DFT results

Calculations on rhombohedral Cu<sub>2</sub>PF (space group R-3m) (at a pressure of 2 GPa) with GGA-PBEsol yield an a-axis lattice constant of 2.985 Å, a lattice parameter c of 18.56 Å, a mass density of 6.161 g cm⁻³, a mean nearest-neighbour (NN) spacing of 2.313 Å, a d<sub>min</sub>(P–first shell) of 2.310 Å and a longest center-to-vertex distance in the P coordination polyhedron of 2.310 Å.
Calculations on trigonal SiGe (space group P-3m1) ([0001] axis strained uniaxially by -4.5%) with GGA-PBEsol yield an a-axis lattice constant of 3.956 Å, a lattice parameter c of 12.28 Å, a mass density of 4.019 g cm⁻³, a mean nearest-neighbour (NN) spacing of 2.355 Å, a d<sub>min</sub>(Ge–first shell) of 2.370 Å and a longest center-to-vertex distance in the Ge coordination polyhedron of 2.400 Å.
With rev-vdW-DF2, we obtain for SnGe3Se4 (space group Pm) an a-axis lattice constant of 4.417 Å, a b of 3.964 Å, a lattice parameter c of 11.21 Å, a mass density of 5.518 g cm⁻³, a mean nearest-neighbour (NN) spacing of 2.615 Å and a β (conventional cell) of 90.45 deg.
Calculations on Ga2AlBN4 (space group Pm) (-2% biaxial strain in the (001) plane) with GGA-PBEsol yield an a-axis lattice constant of 4.186 Å, a b of 2.931 Å, a lattice parameter c of 6.088 Å, a mass density of 5.186 g cm⁻³, a mean nearest-neighbour (NN) spacing of 1.736 Å and a d<sub>min</sub>(N–first shell) of 1.570 Å.
Calculations on BaPbSr2Hf4O12 (space group I4/mmm) (-0.5% biaxial strain in the (001) plane) with r²SCAN yield an a-axis lattice constant of 5.801 Å, a lattice parameter c of 16.54 Å, a mass density of 8.507 g cm⁻³, a mean nearest-neighbour (NN) spacing of 2.219 Å, a d<sub>min</sub>(O–first shell) of 2.048 Å and a longest center-to-vertex distance in the O coordination polyhedron of 2.086 Å.
Calculations on Pb3MnNb2O9 (space group Cm) with PBE+U yield an a-axis lattice constant of 5.758 Å, a b of 17.40 Å, a lattice parameter c of 4.432 Å and a β (conventional cell) of 90.50 deg.
Calculations on a sheet of SnBiSbTe<sub>4</sub> with GGA-PBE yield an a-axis lattice constant of 4.410 Å, a mean nearest-neighbour (NN) spacing of 3.103 Å and a thickness d from the bottommost to the topmost atom of 11.22 Å.
With GGA-PBEsol, we obtain for MnCoPt4Al2 (space group R-3m) (at 15 GPa) an a-axis lattice constant of 4.200 Å, a lattice parameter c of 20.59 Å, a mass density of 15.02 g cm⁻³, a mean nearest-neighbour (NN) spacing of 2.551 Å, a d<sub>min</sub>(Mn–first shell) of 2.574 Å and a longest center-to-vertex distance in the Mn coordination polyhedron of 2.575 Å.
Calculations on monoclinic Ge<sub>2</sub>SiN<sub>4</sub> (space group P2<sub>1</sub>/m) with GGA-PBE yield an a-axis lattice constant of 7.969 Å, a b of 3.057 Å, a lattice parameter c of 8.000 Å, a mass density of 4.493 g cm⁻³, a mean nearest-neighbour (NN) spacing of 1.795 Å and a β (conventional cell) of 119.5 deg.
With r²SCAN, we obtain for K2AgSbBr6 (space group Fm-3m) (at 3 GPa) an a-axis lattice constant of 10.79 Å, a mass density of 4.157 g cm⁻³, a mean nearest-neighbour (NN) spacing of 2.908 Å, a d<sub>min</sub>(Ag–first shell) of 2.675 Å, a longest center-to-vertex distance in the Ag coordination polyhedron of 2.675 Å and a volume change of -8.710 %.
Calculations on trigonal Zr<sub>2</sub>HfO<sub>6</sub> (zirconium hafnium oxide) (space group P-3m1) with GGA-PBE yield an a-axis lattice constant of 3.608 Å, a lattice parameter c of 8.839 Å, a mass density of 7.613 g cm⁻³ and a mean nearest-neighbour (NN) spacing of 2.202 Å.
With r²SCAN+rVV10, we obtain for hexagonal B<sub>2</sub>NP (space group P-6m2) (at a pressure of 1.5 GPa) an a-axis lattice constant of 2.902 Å, a lattice parameter c of 6.892 Å, a mass density of 2.200 g cm⁻³, a mean nearest-neighbour (NN) spacing of 1.676 Å, a d<sub>min</sub>(N–first shell) of 1.676 Å and a longest center-to-vertex distance in the N coordination polyhedron of 1.676 Å.